Computed values

With DD-r2SCAN, we obtain for the N(O)–V(O) pair in InGaZnO4 (indium gallium zinc oxide) (P2/m, monoclinic) (cation-ordered structure, O site coordinated by 2 Ga + 2 Zn (mean distance 1.99 Å) and O site coordinated by 2 Ga + 2 Zn (mean distance 2.03 Å), total magnetic moment 1 μB for q = 0 and 0 μB for q = -1) (remark: one charge is never the lowest (negative U); such values missed their lab check) a vertical photoionisation energy for electron release from charge state -1 of 1.80 eV and a vertical transition energy for radiative hole capture, initial charge state -1 of 2.28 eV.

With transition-state theory on ωB97M-V//r2SCAN+rVV10, we obtain for the reaction O-H* + SiH3Cl → O-SiH3* + HCl on OH-terminated amorphous SiO2 (4.1 OH nm⁻²) (1.45 nm² surface unit cell, gas-phase pressure of 10 Pa) (remark: not checked against measurements; one patch of a glass that a learned potential made; the reference surface relaxed to a lower form; the slab has a lower form) an Arrhenius activation energy of the gaseous product's desorption step, 250 °C of 0.28 eV and a decadic logarithm of the rate constant for release of the gaseous product from the surface in s⁻¹ at 250 °C of 12.5.

With HSE06 (partly with r2SCAN force constants) + T-matrix and Boltzmann transport, we obtain for Al(i) in zinc-blende GeSi (ordered cell, defect charge +1, defect density 1e20 cm⁻³, scattering by free carriers not included) (remark: the same calculation in r2SCAN missed its lab check on dopants that give free carriers; from a small supercell, whose images affect the defect strongly; the real, disordered material conducts heat much less well) a κL reduction at room temperature of 45 % and a 300 K thermal resistivity rise due to defects of 6.1 m K/kW.

Calculations on the etch step (*Si)2(*SiH)Si(NH2) + H2O(g) → (*Si)2(*SiH)Si(OH) + NH3(g) (H2O replacing NH2) on Si(100)-(2×1), with one NH2 and one H on each dimer, and every NH2 on the same side of the row (1.18 nm² cell) with HSE06-D3(BJ)//r2SCAN+rVV10 with a ωB97M-V cluster correction (remark: r2SCAN+rVV10 missed its lab check on barriers) yield a barrier height ΔE‡ above the adsorbed pre-reaction complex of 0.86 eV, a transition-state energy relative to the separated reactants of 0.36 eV and an activation energy of the reverse reaction starting from the adsorbed products of 0.97 eV.

With RPBE, we obtain for Au2Be (I4/mmm, tetragonal) a cell parameter a of 2.9398 Å and a lattice constant c of 10.4171 Å.

Calculations on the reaction MoCl5 → MoCl4* + Cl* at a full inhibitor layer of butylphosphonic acid (bound by BuPO3H2 → PC4H10O3* + ½ H2; 5.7 per nm²), less one molecule per cell, on clean ruthenium (0001) surface (1.57 nm² surface unit cell, gas-phase pressure of 10 Pa) with transition-state theory on rev-vdW-DF2//r2SCAN+rVV10 (remark: not checked against measurements; each molecule is taken to wait as the bound ion; from a constrained structure, not a true saddle; includes a rearrangement of the surface; its electronic state is in doubt; other bonds change too; the adsorbed precursor is ionized, so this holds only at about one per cell; the inhibitors move aside, over an unknown barrier; the reference layer relaxed to a lower form; the top may be a constrained point on the way into the layer; with estimated vibrations) yield a log₁₀ of the net reaction rate per surface site (s⁻¹) at 250 °C, side reactions ignored of -11.3, a log₁₀ of the net reaction rate per surface site (s⁻¹) at 400 °C, side reactions ignored of -7.4 and a log₁₀ of the net reaction rate per surface site (s⁻¹) at 550 °C, side reactions ignored of -6.1.

With HSE06, we obtain for Fe(Zr) in baddeleyite (zirconium oxide) (charge +2, spin 3, about C1 symmetry, nucleus: O with 1 Fe at 2.21 Å and 2 Zr at 2.25 to 2.30 Å, 2.21 Å from the atom with the most spin) a p-orbital spin population in the atom's PAW sphere of 0.775 electrons.

With CCSD(T)//ωB97X-D3(BJ), we obtain for the gas-phase ion-pair formation e⁻ + RuMeCl2 → RuMeCl⁺ + Cl⁻ + e⁻ (remark: not checked against measurements) a thermodynamic energy threshold E_thr at 0 K of 8.31 eV.

With HSE06 ΔSCF on r2SCAN+rVV10 geometries, we obtain for a Hf atom (in Cl4H5HfN3Ta; bonded to 3 N, and to 4 N of the surface) of the adsorbed product of the step Hf-N-H* + TaCl5 → Hf-N-TaCl4* + HCl (earlier: HfCl4 binds at N-H and loses Cl as HCl, then NH3 replaces the grafted group's Cl with NH2, releasing HCl (three times)) on β-Si3N4(0001) termination carrying 6.0 NH2 + 6.0 NH per nm² (areal coverage of 0.67 per square nanometer) (remark: not checked against measurements; the product may have lower forms; less sure for a transition metal in a compound) a XPS chemical shift of Hf 4f7/2 vs. Hf bonded to 4 Cl in HfCl4(g) of -4.92 eV.

With r2SCAN, we obtain for a Zn atom (with a share of the trapped electrons; neighbours O at 1.95, 2.12 and 2.29 Å; nearest metal Zn at 2.50 Å; 2.57 Å from the defect) at interstitial H (charge -1; as a hydroxyl; nearest metals Ga at 2.4 Å, Zn at 2.6 Å, Zn at 2.6 Å, In at 2.8 Å and Ga at 2.9 Å) in amorphous indium gallium zinc oxide with an atomic ratio of In:Ga:Zn = 2:2:1 (remark: not checked against measurements; a learned potential made the glass; it may ionize in a larger cell; metals trap two of the electrons, and in HSE06 such forms are almost never as stable as charge +1; without the cell's charged background, about 0.2 eV higher per unit of positive charge; with the core hole its sign may differ) a ΔEB(Zn 1s, initial state) with respect to the pristine-film Zn average of 0.74 eV and a Zn 1s binding energy shift without final-state effects, relative to the same atom in the absence of the defect of 0.70 eV.

Calculations on MoF5 adsorbed on the silicon-terminated (112) face of tetragonal MoSi2 already covered with 7.3 hydrogen atoms per square nanometer (slab cell with a surface area of 1.24 nm²) with rev-vdW-DF2 (remark: this method missed its lab check on clean surfaces; the surface itself rearranges; the layer rearranges into a higher form than its reference, and a lower one may exist) yield a chemisorption or physisorption energy (negative if bound) of -2.31 eV and a weakening of adsorption relative to the clean surface (positive if weaker) of 0.44 eV.

With rev-vdW-DF2, we obtain for a single Ru atom adsorbed on a suspended 2H-WS2 monolayer (remark: such values missed their lab check) a donor level (+1/0) above Ev of 0.27 eV, a donor level (+1/0) below Ec of 1.59 eV, an ε(+1/0) − E_vac of -5.66 eV, an acceptor level (0/−1) above Ev of 1.48 eV, an acceptor level (0/−1) below Ec of 0.39 eV and an ε(0/-1) − E_vac of -4.45 eV.

With ωB97M-V//ωB97X-D3(BJ), we obtain for the gas-phase dissociation InCl(OEt) → In(OEt) + Cl (remark: not checked against measurements) a D_0 of 2.04 eV.

With r2SCAN with spin–orbit coupling, we obtain for LaHg3 (P63/mmc) (r2SCAN structure) a ballistic conductance per unit area across the (0001) plane of 0.452 ×10¹⁵ S/m², a ballistic conductance per unit area across the (10-10) plane of 0.450 ×10¹⁵ S/m², a ballistic conductance per unit area across the (11-20) plane of 0.462 ×10¹⁵ S/m² and a ballistic conductance per unit area across the (10-11) plane of 0.457 ×10¹⁵ S/m².

Calculations on P on In's site in wurtzite InN (P63mc) with r2SCAN yield a nearest-neighbor P-N distance (charge state +2) of 1.71 Å and a P off-site displacement, q = +2 of 0.01 Å.

With r2SCAN+rVV10, we obtain for Ni4 cluster on Mo(110) (most stable cluster geometry obtained, surface reaction not included) (remark: this method missed its lab check) a binding energy per atom relative to isolated adatoms (positive = bound) of 0.25 eV, an adatom detachment energy (one atom, final state an isolated adatom) of 0.35 eV, a formation energy per atom with respect to bulk metal of 0.12 eV, a binding energy per atom relative to free atoms (positive = bound) of 4.73 eV and a binding energy relative to separate adsorbed clusters of 2 and 2 atoms (positive if bound) of 0.42 eV.